## Si self-diffusion along the Σ19 (331)[1-10] symmetric tilt grain boundary in diamond-cubic Si, charge 0
PBEsol results
remark: not checked against measurements; a filled level lies in the conduction band, so the defect's own charge may not be the cell's
activation energy for Si self-interstitial migration along [1$\bar{1}$0]: 0.23 eV